{"formula": "ScMn₆Ge₆", "sg": "P6/mmm", "case": "transition: Néel", "xc": "r2SCAN disordered spins", "mean-field Néel temperature from disordered spins [K]": 1166}